First-principles data

| formula | system | theory | remark | ¹⁷O NMR quadrupolar coupling parameter C_Q [MHz] |
|---|---|---|---|---|
| InGaZnO4 in the amorphous phase | O atom (bonded to 2 In and 2 Zn; 2.72 Å from the defect) at an O vacancy holding one H (charge +1; as H on metal; the missing O was bonded to 3 In and 1 Zn; nearest metals Zn at 1.9 Å, In at 2.0 Å, In at 2.4 Å, In at 2.4 Å and Ga at 3.5 Å) | LAK on r²SCAN geometries | such values missed their lab check; a learned potential made the glass | 1.95 |